KNaLa2Sn4O12 (Pmm2); PW91 (remark: doubtful: it includes the strain energy of another functional's geometry); mixing energy relative to KLaSn2O6 and NaLaSn2O6 in the Amm2 structure: 0.419 meV atom⁻¹